Al4PSbAs2 in I-4, (001) in-plane biaxial strain of +0.8%
functional: GFN1-xTB (tight binding)
elastic strain energy: 0.682 meV atom⁻¹
⟨σ_∥⟩ (tension positive): 0.610 GPa